{"formula": "amorphous In-Zn oxide (In:Zn = 1:5)", "case": "O atom (neighbours Zn at 1.91 Å (which has 4 O), Zn at 1.96 Å (4 O), Zn at 2.02 Å (4 O), Zn at 2.02 Å (3 O); 2.6 Å from the defect) at an O vacancy holding one H (charge -1; as H on metal; the missing O was bonded to 4 Zn; nearest metals Zn at 1.7 Å, Zn at 1.8 Å, Zn at 1.9 Å, Zn at 2.1 Å and Zn at 3.2 Å)", "xc": "HSE06 on r2SCAN geometries", "remark": "such values missed their lab check; a learned potential made the glass; it may ionize in a larger cell; metals trap two of the electrons, and in HSE06 such forms are almost never as stable as charge +1; the sign means little, as η is near 1", "NQCC C_Q for ¹⁷O [MHz]": -2.45, "EFG asymmetry parameter η": 0.99}
{"formula": "reaction MoH2Cp2* → MoH2(cyclo[CCHCHCHCH])(Cp)* + H* on Si-terminated tetragonal MoSi2(112) precovered with 3.6 N(CH3)2 per nm²", "case": "A = 1.65 nm²", "xc": "optB88-vdW//rev-vdW-DF2", "remark": "the same calculation in rev-vdW-DF2 missed its lab check on clean surfaces' barriers", "ETS − EIS, with the adsorbed reactant as initial state [eV]": 1.56, "transition-state energy referenced to the vapor-phase reactant [eV]": 0.87}
{"formula": "B out-diffusion at the Ni/Si-terminated NiSi(010) surface", "case": "a, b, c labelled so that b < a < c, 1.7 B atoms per square nanometre, from the lowest-energy site no deeper than 2.15 Å to the lowest-energy site on the surface", "xc": "RPBE + harmonic transition-state theory on rescaled rev-vdW-DF2 geometries and vibrations", "remark": "not checked against measurements; a host atom moved far off its site; metastable, as a structure with a displaced host atom lies over 1 eV lower", "decadic logarithm of the 200 °C rate coefficient in s⁻¹": 8.8, "decadic logarithm of the 300 °C rate coefficient in s⁻¹": 9.6, "decadic logarithm of the 400 °C rate coefficient in s⁻¹": 10.1}
{"formula": "ordered Hf0.5Zr0.5O2", "sg": "Pc, monoclinic", "case": "La atom occupying a Zr lattice site next to an O vacancy, polar orthorhombic phase, Hf and Zr in alternate (001) planes, charge 0, spin 1/2, on the O site with 1 Hf and 2 Zr at a mean 2.11 Å, about C1 symmetry, nucleus: O with 2 Zr at 2.05 to 2.28 Å and 2 Hf at 2.13 to 2.25 Å, 5.48 Å from the atom with the most spin", "xc": "HSE", "principal component of A(¹⁷O) with the smallest absolute value [MHz]": -7.69, "oxygen-17 hyperfine interaction tensor eigenvalue with the middle absolute value [MHz]": -7.73, "oxygen-17 hyperfine interaction tensor eigenvalue farthest from zero [MHz]": -12.7, "core contribution to the ¹⁷O Fermi contact term [MHz]": 1.08}
{"formula": "amorphous In-Ga-Zn oxide (In:Ga:Zn = 5:1:3)", "case": "O atom (bonded to 3 In and 1 Zn; 3.34 Å from the defect) at an O vacancy holding one H (charge -1; as H on metal; the missing O was bonded to 3 In and 1 Zn; nearest metals In at 2.0 Å, In at 2.0 Å, Zn at 2.3 Å, In at 2.5 Å and In at 3.7 Å)", "xc": "HSE06 on r2SCAN geometries", "remark": "such values missed their lab check; a learned potential made the glass; it may ionize in a larger cell; metals trap two of the electrons, and in HSE06 such forms are almost never as stable as charge +1", "NQCC C_Q for ¹⁷O [MHz]": -3.16}
{"formula": "bare (111)-oriented gold surface", "case": "ordered monolayer of the thiol C11H22S (R-SH → RS* + ½ H2, R = undec-10-enyl), 1-molecule cell, 4.58 molecules/nm²", "xc": "r2SCAN+rVV10 on rev-vdW-DF2 geometries", "remark": "not checked against measurements; without the herringbone reconstruction", "φ (uncoated substrate) [eV]": 5.25}
{"formula": "the reaction Ta(CH3)3Cl2* → Ta(CH3)2Cl2* + CH3* on Al-terminated Al3Ta(110) precovered with 17.2 H per nm²", "case": "1.4 nm² cell", "xc": "harmonic transition-state theory on r2SCAN+rVV10//rev-vdW-DF2", "remark": "the same calculation in rev-vdW-DF2 missed its lab check on clean surfaces' barriers; the surface itself rearranges; the layer rearranges into a higher form than its reference, and a lower one may exist; the search may have missed a lower arrangement of the layer; may include a further rebuilding of the surface; any barrier to entering the layer is left out; only an estimate, as no saddle converged; may be too fast, as any rise to the separated fragments isn't counted; DFT didn't follow the whole path", "base-10 logarithm of the reaction probability per incident gas molecule at 300 °C, if not blocked by the layer": -8.7}
{"formula": "aluminum diffusion along the [-111]-tilt Σ13 (431) symmetric grain boundary in bcc Mo", "xc": "r²SCAN", "remark": "this method missed its lab check", "relative stability of substitutional Al (energy above the lowest-energy Al state there) [eV]": 0.00, "energy difference between the substitutional Al–vacancy pair on Mo sites and the most stable state of Al there [eV]": 1.66, "relative energy of the Al interstitial or interstitialcy, referenced to the most stable Al state there [eV]": 1.63}
{"formula": "corundum-type gallium sesquioxide", "case": "Mn atom occupying a Ga lattice site, net charge: +1, number of unpaired electrons: 3", "xc": "HSE", "on-site spring constant k_min of manganese in the most compliant direction [eV/Å²]": 28.1, "on-site force constant of Mn along the intermediate principal axis [eV/Å²]": 30.0, "on-site force constant of Mn along the stiffest direction [eV/Å²]": 30.0}
{"formula": "bare (0001)-oriented ruthenium surface", "case": "ordered monolayer of the phosphonic acid C18H39O3P (R-PO(OH)2 → RPO3* + H2, R = octadecyl), 1-molecule cell, 3.17 molecules/nm²", "xc": "BEEF-vdW on rev-vdW-DF2 geometries", "remark": "this kind of calculation missed its lab check; such changes were mostly too negative", "WF shift vs. uncoated substrate [eV]": -0.81}
{"formula": "single Cl atom inserted into amorphous Ta50Si20N30", "case": "mean over sampled cells, zero-point vibrations neglected", "xc": "PBEsol on rescaled r2SCAN geometries", "remark": "not checked against measurements; a site's energy may be too low, if the glass itself settled; a most stable site has a host atom moved to another place, and a lower one may have been missed; a lower path may have been missed; the glass itself settled at a site, which makes this unsure; the chain of hops may not join up in DFT; for H in metallic glasses such barriers are mostly above the measured ones; a learned potential made the glass", "activation energy of the diffusion coefficient [eV]": 3.96}
{"formula": "interstitial H near the interface of amorphous Al2O3 on amorphous SiO2", "case": "4.7 Å into the amorphous SiO2 from interface 1, bonded to 1 O at charge +1, bonded to 1 Si at charge -1", "xc": "r²SCAN", "remark": "one site in one model; a metastable level in HSE06; the H stays a proton, with its electrons on the stack's own atoms; not converged with the cell's size; the same calculation in HSE06 missed its lab check", "(0/-1) charge transition level above the VBM of amorphous Al2O3 [eV]": 2.63}
{"formula": "the reaction Si3H8* → SiH3SiHSiH3* + H* on Si-terminated MnP-type RhSi(011) (axes b < a < c) precovered with 10.1 F per nm²", "case": "1.58 nm² cell", "xc": "r2SCAN+rVV10//rev-vdW-DF2", "remark": "the same calculation in rev-vdW-DF2 missed its lab check on clean surfaces' barriers; the layer has a lower arrangement that the search missed; the surface itself rearranges; counts from the reactant's rearranged layer; the top may be too high, as its layer is in a higher form than the reactant's; may include a further rebuilding of the surface; the clean surface was searched harder than the layer; DFT didn't follow the whole path; it binds differently on the clean surface", "ΔΔE_TS (covered − clean, each vs. gas phase) [eV]": -0.64}
{"formula": "thermal ALD of rhodium on Rh(211) from (acetylacetonato)(1,5-cyclooctadiene)rhodium and H2O", "case": "doses: 10 Pa for 2 s then 100 Pa for 10 s, with 5 s purges, acac: acetylacetonate, cod: 1,5-cyclooctadiene", "xc": "a mean-field microkinetic model on RPBE//rev-vdW-DF2 (worse than guessing on published processes)", "remark": "this model missed its lab check; every site acts as a step edge in the model; the precursor already loosens a ligand as it lands; the model has no sink for the precursor's carbon, so any that stays limits growth; no growth of Rh, with solid C favoured; that may be false, as this functional puts deposition too far uphill", "net Rh growth per cycle at 100 °C [atoms/nm²]": 0.00}
{"formula": "bulk PbF2 crystal", "sg": "Fm-3m", "case": "etch reaction PbF2(s) + 2 Hacac(g) → Pb(acac)2(g) + 2 HF(g)", "xc": "RPBE//r2SCAN+rVV10", "remark": "only r2SCAN+rVV10 has a lab check's verdict", "energy of the overall reaction per atom removed [eV]": 1.69}
{"formula": "amorphous oxide with a metal composition of In:Ga:Zn = 2:1:3", "case": "Zn atom (bonded to 4 O; 3.85 Å from the defect) at interstitial H (charge -1; as H on metal; nearest metals Ga at 1.6 Å, In at 2.1 Å, In at 2.9 Å, Zn at 3.4 Å and Ga at 3.7 Å)", "xc": "HSE06 on r2SCAN geometries", "remark": "such values missed their lab check; a learned potential made the glass; usually not the lowest form at this charge; includes a lasting rearrangement of the glass", "⁶⁷Zn C_Q [MHz]": 21.6}